{"formula": "SiH2Cl(ads) → SiH2(ads) + Cl(ads) on the Mo(111) surface", "xc": "r2SCAN+rVV10//rev-vdW-DF2", "remark": "the same calculation in rev-vdW-DF2 missed its lab check; no saddle was found on the path", "energy of the proposed path's top above the adsorbed reactant [eV]": 0.01}
{"formula": "reaction Ru(dmpd)2* → Ru(CH3C(CH)CHC(CH2)CH3)(dmpd)* + H* on Ru(0001) precovered with 5.0 H per nm²", "case": "1.59 nm² cell, dmpd: 2,4-dimethylpentadienyl", "xc": "RPBE//rev-vdW-DF2", "remark": "the search may have missed a lower arrangement of the layer; the barrier may be too low, as DFT didn't follow the whole path; no saddle, as the path falls straight to the products; the reactant is unbound in this method, so this means little", "energy of the proposed path's top above the adsorbed reactant [eV]": 0.84}